[transition-state theory on HSE06-D3(BJ)//r²SCAN+rVV10] amorphous HfO2 with 6.7 OH/nm², GaCl3 adsorbed on a full inhibitor layer of (dimethylamino)trimethylsilane (bound by SiMe3(NMe2) + H* → SiC3H9* + C2H7N; 2.5 per nm²), less one molecule per cell,, A = 1.19 nm², P = 10 Pa (remark: not checked against measurements; one patch of a glass that a learned potential made; with estimated vibrations): log10 θ_eq of the intact molecule at 250 °C, neglecting reactions = 0.0
[transition-state theory on r²SCAN+rVV10] bare W(110), MoOCl4 adsorbed on a full inhibitor layer of aniline (bound by aniline → C6H6N* + ½ H2; 2.7 per nm²), 1.48 nm² cell, gas at 10 Pa (remark: not checked against measurements; the inhibitors move aside, over an unknown barrier; with estimated vibrations): log10 θ_eq of the intact molecule at 400 °C, neglecting reactions = 0.0